Simulation summary

* interstitial O atom in the vicinity of the a-HfO₂/a-InGaZn₄O₇ interface, 0.1 Å into the amorphous InGaZn4O7 from interface 2, bonded to 2 O at charge +2, bonded to 1 Ga + 1 Hf + 1 Zn at charge -2: TASK (remark: one site in one model; a metastable level in HSE06; the glass itself may hold the carrier; not converged with the cell's size; the same calculation in HSE06 missed its lab check) transition level above valence band of amorphous InGaZn4O7 (+1/-2) 0.80 eV, transition level above valence band of amorphous InGaZn4O7 (-1/-2) 0.20 eV
* an O vacancy with added N near the interface of amorphous Al2O3 on amorphous InGaZn4O7, 1.0 Å into the amorphous InGaZn4O7 from interface 1: HISS (remark: one site in one model; a nearby site is lower; a lower state of another sort isn't counted; includes a wider rearrangement of the stack; an unsure charge correction; the same calculation in HSE06 missed its lab check) transition level above valence band of amorphous InGaZn4O7 (+5/+2) 1.35 eV